tetragonal MgNiP (P4/nmm) / GGA-PBEsol / volume: 13.9 Å³ per atom